DFT results

Within DFT-r2SCAN, BeCr2Se4 [Fd-3m, #227] is found to have an average volume per atom of 19.1 Å³/atom.
Within DFT-r2SCAN, Cs4CuO4 [P-43m, #215] is found to have an average volume per atom of 25.9 Å³/atom.
Cs3BiF6 [P21/c, #14] was studied in DFT-r2SCAN, where its magnetic moment per atom equals 0.00 μB per atom.
Within r2SCAN+rVV10, YZnInS4 [Imma, #74] is found to have a magnetic moment per atom of 0.00 μB per atom.